Computed values

r2SCAN meta-GGA gives Ga3AlN4 [Cm] a band edge's slope at 300 K (valence edge at a fixed lattice) of 0.16 meV/K, a band edge's zero point shift (valence edge at a fixed lattice) of 128 meV and a band edge's shift at 300 K (valence edge at a fixed lattice) of 155 meV.
r2SCAN meta-GGA gives Ga1 In7 P8 [No. 216] a band edge's slope at 300 K (valence edge at a fixed lattice) of 0.12 meV/K, a band edge's zero point shift (valence edge at a fixed lattice) of 26 meV and a band edge's shift at 300 K (valence edge at a fixed lattice) of 50 meV.
r2SCAN meta-GGA predicts that O2 Sr1 Zn1 [No. 62] has a band edge's slope at 300 K (valence edge at a fixed lattice) of 0.27 meV/K, a band edge's zero point shift (valence edge at a fixed lattice) of 256 meV and a band edge's shift at 300 K (valence edge at a fixed lattice) of 298 meV.
r2SCAN meta-GGA predicts that CdSiP2 [I-42d] has a band edge's slope at 300 K (valence edge at a fixed lattice) of 0.10 meV/K, a band edge's zero point shift (valence edge at a fixed lattice) of 29 meV and a band edge's shift at 300 K (valence edge at a fixed lattice) of 46 meV.
r2SCAN meta-GGA predicts that scheelite-type BaMoO4 has a band edge's slope at 300 K (conduction edge at a fixed lattice) of -0.77 meV/K, a band edge's zero point shift (conduction edge at a fixed lattice) of -370 meV and a band edge's shift at 300 K (conduction edge at a fixed lattice) of -512 meV.
r2SCAN meta-GGA gives 2H-MoSe2 [P63/mmc] a band edge's slope at 300 K (conduction edge at a fixed lattice) of -0.17 meV/K, a band edge's zero point shift (conduction edge at a fixed lattice) of -25 meV and a band edge's shift at 300 K (conduction edge at a fixed lattice) of -58 meV.
r2SCAN meta-GGA gives Ge1 Te2 [No. 122] a band edge's slope at 300 K (conduction edge at a fixed lattice) of -0.13 meV/K, a band edge's zero point shift (conduction edge at a fixed lattice) of -23 meV and a band edge's shift at 300 K (conduction edge at a fixed lattice) of -50 meV.
r2SCAN meta-GGA predicts that calcite-type ScBO3 [R-3c] has a band edge's slope at 300 K (valence edge at a fixed lattice) of 0.41 meV/K, a band edge's zero point shift (valence edge at a fixed lattice) of 379 meV and a band edge's shift at 300 K (valence edge at a fixed lattice) of 438 meV.
r2SCAN meta-GGA gives MgHgSeS [R3m] a band edge's slope at 300 K (conduction edge at a fixed lattice) of 0.03 meV/K, a band edge's zero point shift (conduction edge at a fixed lattice) of -24 meV and a band edge's shift at 300 K (conduction edge at a fixed lattice) of -9 meV.
r2SCAN meta-GGA predicts that B1 F1 Mg2 O3 [No. 62] has a band edge's slope at 300 K (conduction edge at a fixed lattice) of -0.35 meV/K, a band edge's zero point shift (conduction edge at a fixed lattice) of -289 meV and a band edge's shift at 300 K (conduction edge at a fixed lattice) of -337 meV.
r2SCAN meta-GGA gives CaF2 [Fm-3m] a band edge's slope at 300 K (valence edge at a fixed lattice) of 0.78 meV/K, a band edge's zero point shift (valence edge at a fixed lattice) of 465 meV and a band edge's shift at 300 K (valence edge at a fixed lattice) of 580 meV.
r2SCAN meta-GGA predicts that Ge1 Mg2 O4 [No. 227] has a band edge's slope at 300 K (valence edge at a fixed lattice) of 0.38 meV/K, a band edge's zero point shift (valence edge at a fixed lattice) of 337 meV and a band edge's shift at 300 K (valence edge at a fixed lattice) of 390 meV.
r2SCAN meta-GGA gives Cu2ZnSiSe4 [Pmn21] a band edge's slope at 300 K (conduction edge at a fixed lattice) of -0.16 meV/K, a band edge's zero point shift (conduction edge at a fixed lattice) of -27 meV and a band edge's shift at 300 K (conduction edge at a fixed lattice) of -61 meV.
r2SCAN meta-GGA gives orthorhombic perovskite ScAlO3 a band edge's slope at 300 K (valence edge at a fixed lattice) of 0.23 meV/K, a band edge's zero point shift (valence edge at a fixed lattice) of 285 meV and a band edge's shift at 300 K (valence edge at a fixed lattice) of 315 meV.
r2SCAN meta-GGA gives tetragonal YOF [No. 129] a band edge's slope at 300 K (conduction edge at a fixed lattice) of -0.55 meV/K, a band edge's zero point shift (conduction edge at a fixed lattice) of -241 meV and a band edge's shift at 300 K (conduction edge at a fixed lattice) of -332 meV.
r2SCAN meta-GGA predicts that Mo3 S8 W1 [No. 187] has a band edge's slope at 300 K (conduction edge at a fixed lattice) of -0.19 meV/K, a band edge's zero point shift (conduction edge at a fixed lattice) of -42 meV and a band edge's shift at 300 K (conduction edge at a fixed lattice) of -76 meV.